Simulation summary

r2SCAN+rVV10 gives the band of the bend of OH bonded to Si (mixed with the Si-O stretch of OH bonded to Si; motion of the slab's own bonds; the higher in wavenumber of 2 such; 4 modes per cell) at the reacting site before the step O-SiMe3* + WF6 → O-WF5* + SiMe3F (earlier: SiMe3(NMe2) binds at O-H and loses NMe2 as HNMe2) on α-cristobalite SiO2(101) with 4.9 single silanols per nm² (1.6 nm² cell) (remark: such values missed their lab check in r2SCAN+rVV10) a harmonic wavenumber (intensity-weighted mean) of 981 cm-1.